ordered AlP₀.₂As₀.₈ (space group Cm), cell parameters taken from Ga₅PAs₄ | PBEsol | hole mass (harmonic mean over directions) 0.261 m_e
Ba₂ZrPbO₆ (space group Fm3̄m) | optB88-vdW (remark: doubtful) | hole mass (harmonic mean over directions) 1.290 m_e
Pb3Ta2O8 (space group C2) | PBE+U (remark: doubtful: it relaxed to a cell whose proportions differ from the given one's by over 8%) | hole mass (harmonic mean over directions) 1.281 m_e
Sn9Si3O16 (space group C222), -3% biaxial strain in the (001) plane | r2SCAN+rVV10 | hole mass (harmonic mean over directions) 1.290 m_e
NaBr (space group Pm-3m), on the lattice of NaCl | PW91 | hole mass (harmonic mean over directions) 0.796 m_e
YSc₂In₂N₅ (space group Cmcm) | PBE | hole mass (harmonic mean over directions) 0.362 m_e
BaFe₂TiO₆ (space group R3), under uniaxial strain of -1% in the [0001] direction | PBEsol | hole mass (harmonic mean over directions) 1.693 m_e | largest spin moment on one atom 3.605 μB | energy relative to the unstrained cell 0.734 meV/atom | uniaxial stress, positive in tension -1.842 GPa
Si₂As₂O (space group Cmc2₁) | PBEsol | hole mass (harmonic mean over directions) 0.618 m_e
KAuS₅ (space group Ibam) | PBEsol (remark: doubtful: the differences between the cells may be largely numerical noise or rounding) | hole mass (harmonic mean over directions) 1.662 m_e
Pb₂TiMnO₆ (space group Fm3̄m) | PBEsol (remark: not the ground state; doubtful) | hole mass (harmonic mean over directions) 1.311 m_e
Sn3GeO4 (space group C2/m), +3% uniaxial strain along [001], other dimensions held | rev-vdW-DF2 | hole mass (harmonic mean over directions) 2.371 m_e | energy relative to the unstrained cell 0.941 meV/atom | uniaxial stress, positive in tension 0.842 GPa
ZrGeO4 (space group Cmmm) | WC | hole mass (harmonic mean over directions) 1.772 m_e
B1 calcium selenide | PBEsol | hole mass (harmonic mean over directions) 0.374 m_e
In3AlN4 (space group Pm), +1.5% biaxial strain in the (001) plane | r2SCAN | hole mass (harmonic mean over directions) 0.275 m_e | energy relative to the unstrained cell 4.948 meV/atom | mean in-plane stress, positive in tension 3.895 GPa
SrTiO3 (space group Imma), -2.4% biaxial strain in the (001) plane | PBE (remark: doubtful) | hole mass (harmonic mean over directions) 1.473 m_e
CaAl2HfO6 (space group Imm2), -1.2% uniaxial strain along [100] | LDA | hole mass (harmonic mean over directions) 1.096 m_e
ordered In₀.₂Ga₀.₂Al₀.₆P (space group Imm2), -2.4% equibiaxial strain in (010) | PBEsol | hole mass (harmonic mean over directions) 0.300 m_e | energy relative to the unstrained cell 12.88 meV/atom | mean in-plane stress, positive in tension -4.028 GPa
Zr₃PtS₈ (space group R3̄m), -3% equibiaxial strain in (112̄0) | PBE (remark: doubtful: the gap is so narrow that the bands may be inverted) | hole mass (harmonic mean over directions) 0.532 m_e
NaNbS2 (space group P63/mmc), -1.5% biaxial strain in the (10-10) plane | PBEsol | hole mass (harmonic mean over directions) 0.632 m_e | energy relative to the unstrained cell 4.383 meV/atom | mean in-plane stress, positive in tension -2.703 GPa
MgZn₂O₃ (space group Imm2) | vdW-DF-cx | hole mass (harmonic mean over directions) 0.669 m_e
K₄ZnAs₂ (space group R3̄m) | LDA (remark: doubtful) | hole mass (harmonic mean over directions) 2.167 m_e
cubic perovskite lanthanum aluminate, under uniaxial strain of +1.5% in the [110] direction | WC (remark: doubtful) | hole mass (harmonic mean over directions) 0.904 m_e
ordered PbSe₀.₅Te₀.₅ (space group Pm), +3% equibiaxial strain in (010) | PBE | hole mass (harmonic mean over directions) 0.241 m_e | mean in-plane stress, positive in tension 1.352 GPa
Sn₃SeO₆ (space group P1̄) | rev-vdW-DF2 (remark: doubtful) | hole mass (harmonic mean over directions) 2.454 m_e
tetragonal lead titanate (space group P4mm), +1% equibiaxial strain in (001) | PBE (remark: doubtful: it relaxed to a cell whose proportions differ from the given one's by over 8%) | hole mass (harmonic mean over directions) 0.593 m_e | energy relative to the unstrained cell 1.381 meV/atom | mean in-plane stress, positive in tension 1.478 GPa
KScZr₂O₆ (space group Amm2) | SCAN | hole mass (harmonic mean over directions) 1.800 m_e
ordered Hf₀.₅Ti₀.₅O₂ (space group C2/m) | PBEsol (remark: doubtful) | hole mass (harmonic mean over directions) 1.786 m_e
Ge2ZrSiO6 (space group Amm2) | r2SCAN | hole mass (harmonic mean over directions) 0.874 m_e
anhydrite (CaSO4) (space group Cmcm) | r2SCAN (remark: doubtful) | hole mass (harmonic mean over directions) 3.556 m_e
ordered In₀.₅Ga₀.₅S₀.₂₅Se₀.₇₅ (space group P3m1), +1% equibiaxial strain in (0001) | r2SCAN+D3(BJ) | hole mass (harmonic mean over directions) 0.341 m_e | energy relative to the unstrained cell 1.690 meV/atom | mean in-plane stress, positive in tension 1.040 GPa
TiGeSi2O8 (space group Imm2), on the lattice of SnGeSi2O8 | MS2 | hole mass (harmonic mean over directions) 1.512 m_e
ordered YSc₀.₇₅In₀.₂₅N₂ (space group P2/m), uniaxially strained by +2% along [001], zero transverse strain | PBEsol | hole mass (harmonic mean over directions) 0.433 m_e | energy relative to the unstrained cell 5.577 meV/atom | uniaxial stress, positive in tension 7.091 GPa